DFT results

Calculations on KCo2In9 (P6/mmm) with optB86b-vdW yield an electronic DOS in a window of about ±0.4 eV centered on the Fermi energy of 0.389 states/eV per atom.